We ran DFT-r2SCAN on Zr36WAl17C18 (space group No. 187) (remark: the magnetic order is undecided) and found that its magnetic moment per atom is 0.01 Bohr magnetons per atom. We ran DFT-r2SCAN on Y12Hf15N28 (space group No. 148) and found that its elastic shear modulus is 158 GPa and its Young's modulus E is 381 GPa.